DFT results

a mean-field microkinetic model on rev-vdW-DF2 (worse than guessing on published processes) gives thermal ALD of Ir on Ir(111) from Ir(acac)3, then O2, then H2 (doses: 10 Pa for 2 s then 100 Pa for 10 s then 100 Pa for 10 s, with 5 s purges, acac: acetylacetonate) (remark: this model missed its lab check; the model has no sink for the precursor's carbon, so any that stays limits growth; etching; that may be false, as this functional puts deposition too far uphill; the outcome rests on a by-product's vapour pressure, which is very unsure; etching may be this functional's error) a net Ir atom uptake per ALD cycle at 400 °C of -6.4 atoms/nm².
a mean-field microkinetic model on r²SCAN+rVV10//rev-vdW-DF2 (worse than guessing on published processes) predicts that thermal ALD of IrSi on Si-terminated IrSi(011) (axes b < a < c) from Ir(C2H4)2Cp, then SiH4, then H2 (doses: 10 Pa for 2 s then 100 Pa for 10 s then 100 Pa for 10 s, with 5 s purges) (remark: this model missed its lab check; growth from the precursor alone may be false; the model has no sink for the precursor's carbon, so any that stays limits growth; self-limited growth, off the film's composition, with solid SiC favoured) has a net Ir atom uptake per ALD cycle at 400 °C of 1.6 atoms/nm² and a net Si atom uptake per ALD cycle at 400 °C of 2.7 atoms/nm².